PBEsol run on NiPd5Tl2H2 in P4/mmm finished: formation energy = -0.24 eV/atom
r2SCAN+rVV10 run on La2FeS4 in I-4m2 finished: formation energy = -1.90 eV/atom
PBEsol run on PrH3 in C2/m finished: formation energy = -0.58 eV/atom
r2SCAN run on Ru3Si in Pmma finished: formation energy = -0.29 eV/atom